DFT results

## monoclinic YHSe2 (P21/m, no. 11), atomically thin sheet, 1 monolayer
DFT-LDA results
ionisation energy: 6.09 eV

## monoclinic Cd3Zn2S5 (C2, no. 5), (100) facet, film 8.9 angstroms in thickness
r2SCAN+D4 results
ionisation energy: 6.24 eV

## rutile HfO2 (P42/mnm), (001) surface, 4.8 Å film
r2SCAN meta-GGA results
ionisation energy: 4.96 eV

## rhombohedral LaH2Cl (R-3m, no. 166), atomically thin sheet, 3 monolayers
r2SCAN+D4 results
ionisation energy: 6.48 eV

## monoclinic CdHgSe2 (Cm, no. 8), (010) facet, film 4.3 angstroms in thickness
DFT (PBEsol) results
ionisation energy: 5.50 eV

## cubic Cs2RbFeF6 (Fm-3m, no. 225), (110) facet, film 13.0 angstroms in thickness
r2SCAN+rVV10 results
ionisation energy: 5.76 eV

## orthorhombic MgCd2Hg2Te5 (Imm2, no. 44), (010) facet, film 9.2 angstroms in thickness
r2SCAN meta-GGA results
ionisation energy: 5.43 eV

## monoclinic Cd2Hg2ZnS5 (Cm, no. 8), (010) facet, film 4.1 angstroms in thickness
optB88-vdW results
ionisation energy: 5.90 eV

## monoclinic CaLa2ZrO6 (P21/c, no. 14), (010) facet, film 9.0 angstroms in thickness
DFT-LDA results
ionisation energy: 5.63 eV

## Ba3In2O4S2 (I4/mmm), (101) surface, 12.7 Å film
r2SCAN meta-GGA results
ionisation energy: 4.69 eV

## Cu2CdGeSSe3 (Cm), (010) surface, 4.0 Å film
AM05 results
ionisation energy: 5.34 eV

## rhombohedral CrI3 (R-3, no. 148), atomically thin sheet, 2 monolayers
HISS results
ionisation energy: 6.68 eV

## K2CdO2 (Pbcn), (010) surface, 9.2 Å film
r2SCAN+D3(BJ)-ATM results
ionisation energy: 3.43 eV

## tetragonal Cs4KAu5 (P4/mmm, no. 123), (110) facet, film 11.7 angstroms in thickness
WC results
ionisation energy: 2.17 eV

## monoclinic Cs3BAs2 (C2/c, no. 15), (110) facet, film 6.7 angstroms in thickness
EV93 results
ionisation energy: 2.06 eV

## monoclinic AgNCO (P21/m, no. 11), atomically thin sheet, 3 monolayers
r2SCAN+D4 results
ionisation energy: 7.56 eV